DFT results

According to HSE06 on r2SCAN geometries, an In atom (bonded to 5 O; 3.85 Å from the defect) at interstitial H (charge -1; as H on metal; nearest metals Ga at 1.6 Å, Zn at 2.3 Å, Zn at 2.5 Å, In at 3.1 Å and Ga at 3.1 Å) in amorphous InGaZnO4 quenched at 270 K/ps (remark: such values missed their lab check, which had only other elements; a learned potential made the glass; usually not the lowest form at this charge) has a quadrupole coupling C_Q of ¹¹⁵In of -296 MHz.